Simulation summary

With mBEEF, we obtain for Pb substituting for Ga in Hf5Ga [Cmmm] (1 in 6) a DOS near EF (about ±0.4 eV) of 1.010 states/eV per atom.
With rMS-RPBEl, we obtain for V_Ge⁰ in Al₄AgLaGe₂ [R3̄m] (32-atom supercell) a DOS near EF (about ±0.4 eV) of 0.281 states/eV per atom.